crystal & space group & case & method & result \\
\hline
NbCoSi & Pnma & (001) surface, ending in Co over Si & r2SCAN & shift of the outer Co atoms toward the vacuum, relative to the slab midplane -0.25 Å \\
Ca2Sb2O2Se3 & C2/m & (110) surface, ending in Se over SbO & r2SCAN & shift of the outer Se atoms toward the vacuum, relative to the slab midplane -0.09 Å \\
Pt$_6$Si$_5$ & P2$_1$/m & (001) face, Pt-terminated, with PtSi beneath & r2SCAN & shift of the outer Pt atoms toward the vacuum, relative to the slab midplane -0.22 Å \\
Mg$_4$TiN$_4$ & P$\bar{1}$ & ($\bar{2}$21) face, Mg$_4$TiN$_4$-terminated, with Mg$_4$TiN$_4$ beneath & r2SCAN & shift of the outer Ti atoms toward the vacuum, relative to the slab midplane -0.04 Å \\